DFT results

r2SCAN gives Mg3Nb2O8 in C2/m (at 300 K) a median heat-carrier MFP of 55 nm, a median heat-carrier speed of 3.9 km/s and a median relaxation time τ of the heat carriers of 13 ps.
r2SCAN gives monoclinic AgAs₃Ge₂ in Cc, No. 9 (T = 600 K) a median heat-carrier MFP of 49 nm, a median heat-carrier speed of 2.1 km/s and a median relaxation time τ of the heat carriers of 21 ps.
r2SCAN gives NbNiGa in F-43m (at 300 K) a median heat-carrier MFP of 56 nm, a median heat-carrier speed of 3.2 km/s and a median relaxation time τ of the heat carriers of 15 ps.
r2SCAN+U predicts that orthorhombic FeO₅Y₂ in Pnma, No. 62 (T = 300 K) has a median heat-carrier MFP of 42 nm, a median heat-carrier speed of 3.3 km/s and a median relaxation time τ of the heat carriers of 12 ps.
r2SCAN+U predicts that rhombohedral Fe₄NiO₈Zn in R3m, No. 160 (T = 300 K) has a median heat-carrier MFP of 30 nm, a median heat-carrier speed of 3.5 km/s and a median relaxation time τ of the heat carriers of 6.3 ps.
r2SCAN+rVV10 gives tetragonal CuGaHg₂Se₄ in I4̄2m, No. 121 (T = 300 K) a median heat-carrier MFP of 6.4 nm, a median heat-carrier speed of 1.6 km/s and a median relaxation time τ of the heat carriers of 4.0 ps.
r2SCAN predicts that orthorhombic CuLaS₃Sr in Pnma, No. 62 (T = 600 K) has a median heat-carrier MFP of 13 nm, a median heat-carrier speed of 2.5 km/s and a median relaxation time τ of the heat carriers of 4.4 ps.
r2SCAN gives tetragonal Cs₂H₄Mg in I4/mmm, No. 139 (T = 300 K) a median heat-carrier MFP of 51 nm, a median heat-carrier speed of 1.8 km/s and a median relaxation time τ of the heat carriers of 26 ps.
r2SCAN gives ν-DyBO3 in P-1 (at 300 K) a median heat-carrier MFP of 21 nm, a median heat-carrier speed of 2.8 km/s and a median relaxation time τ of the heat carriers of 6.5 ps.
r2SCAN+rVV10 predicts that beta-TeI in C2/m (at 600 K) has a median heat-carrier MFP of 3.3 nm, a median heat-carrier speed of 1.2 km/s and a median relaxation time τ of the heat carriers of 3.2 ps.
r2SCAN+U predicts that Mg7NiO8 in P4/mmm (at 300 K) has a median heat-carrier MFP of 190 nm, a median heat-carrier speed of 5.8 km/s and a median relaxation time τ of the heat carriers of 36 ps.
r2SCAN predicts that tetragonal Ba₂O₂Se₂Sn in I4/mmm, No. 139 (T = 300 K) has a median heat-carrier MFP of 34 nm, a median heat-carrier speed of 2.6 km/s and a median relaxation time τ of the heat carriers of 10 ps.
r2SCAN predicts that orthorhombic Cu₂O₅Y₂ in Pnma, No. 62 (T = 600 K) has a median heat-carrier MFP of 35 nm, a median heat-carrier speed of 2.9 km/s and a median relaxation time τ of the heat carriers of 12 ps.
r2SCAN gives monoclinic B₂CaO₆Sr₂ in C2/m, No. 12 (T = 600 K) a median heat-carrier MFP of 6.5 nm, a median heat-carrier speed of 3.2 km/s and a median relaxation time τ of the heat carriers of 1.6 ps.
r2SCAN gives HP-B₃KO₅ in C2/c, No. 15 (T = 600 K) a median heat-carrier MFP of 1.3 nm, a median heat-carrier speed of 2.5 km/s and a median relaxation time τ of the heat carriers of 0.62 ps.
r2SCAN+rVV10 predicts that AgFe2GaTe4 in I-42m (at 300 K) has a median heat-carrier MFP of 76 nm, a median heat-carrier speed of 1.6 km/s and a median relaxation time τ of the heat carriers of 46 ps.
r2SCAN predicts that rhombohedral B₃Ba₃InO₉ in R3̄, No. 148 (T = 600 K) has a median heat-carrier MFP of 18 nm, a median heat-carrier speed of 2.6 km/s and a median relaxation time τ of the heat carriers of 5.9 ps.
r2SCAN+rVV10 gives tetragonal In₂SeSn in I4̄2d, No. 122 (T = 600 K) a median heat-carrier MFP of 40 nm, a median heat-carrier speed of 1.7 km/s and a median relaxation time τ of the heat carriers of 24 ps.